First-principles data

[r²SCAN] Si-I, interstitial yttrium atom, net spin 2 μB at charge +1 and 3 μB at charge 0 (remark: the spin is unsure; such barriers missed their lab check, and real ones can be far lower): Marcus barrier height for electron trapping at the defect with charge +1 = 0.07 eV, activation barrier for capture of a hole at charge 0, Marcus model = 1.76 eV
[PBE0-D3(BJ)//ωB97X-D3(BJ)] MoOF⁺ formation from gas-phase MoOFCl (e⁻ + MoOFCl → MoOF⁺ + Cl + 2e⁻) (remark: not checked against measurements): Eth (thermochemical, 0 K) = 12.85 eV
[HSE06] CaF2 in Fm-3m, interstitial tantalum atom (remark: this charge state isn't settled): minimum Ta–F interatomic distance in charge state +5 = 1.98 Å, minimum Ta–F interatomic distance in charge state +4 = 2.03 Å, minimum Ta–F interatomic distance in charge state +3 = 2.14 Å, minimum Ta–F interatomic distance in charge state +2 = 2.21 Å, minimum Ta–F interatomic distance in charge state +1 = 2.27 Å, minimum Ta–F interatomic distance in charge state 0 = 2.09 Å
[PBEsol ΔSCF on r2SCAN+rVV10 geometries] uncovered (111) face of copper, C atom (bonded to H and 2 N; C-N 1.33 to 1.35 Å) of intact adsorbed 1,2,4-triazole, coverage 1.14 per nm² (remark: its lab check passed, but had no case like this): C 1s core-level binding energy relative to EF (calibrated against one experimental peak) = 286.05 eV
[RPBE//r2SCAN+rVV10] clean (0001) facet of Ru, H2 adsorbed on a full inhibitor layer of HCOOH (bound by HCOOH → CHO2* + ½ H2; 7.6 per nm²), 1.57 nm² cell (remark: r2SCAN+rVV10 missed its lab check on layers' densities and losses): E_ads of the molecule (negative = bound) = 0.21 eV
[r²SCAN] amorphous 1:3:6 indium-gallium-zinc oxide, O atom (bonded to 1 Ga and 2 Zn; 1.78 Å from the defect) at interstitial H (charge +1; as a hydroxyl; nearest metals Zn at 2.4 Å, Zn at 2.5 Å, Zn at 2.5 Å, Zn at 2.6 Å and Ga at 2.8 Å) (remark: such values missed their lab check; a learned potential made the glass): ¹⁷O QCC (C_Q) = -3.66 MHz, electric field gradient asymmetry parameter = 0.88
[DD-r2SCAN] monoclinic HfO2 in P21/c, hafnium-site osmium, net spin 1 μB at charge +3 and 2 μB at charge +2 (remark: such values missed their lab check): FWHM at 0 K of the luminescence from electron capture by a centre of charge +3 = 0.51 eV
[HSE06] wurtzite GaN in P63mc, nitrogen self-interstitial, charge +2, spin 1/2, about C1 symmetry, nucleus: Ga with 4 N at 1.87 to 2.12 Å, 2.12 Å from the atom with the most spin: ⁶⁹Ga nuclear quadrupole coupling eQV_zz/h = 90.4 MHz, asymmetry parameter η = 0.10, N↑ − N↓ in the atom's Voronoi cell = 0.002 electrons, local s-channel spin population (PAW-sphere projection) = -0.001 electrons, net p-electron spin within the atom's projector augmented-wave sphere = -0.001 electrons, d-projected spin magnetization within the atom's PAW sphere = 0.002 electrons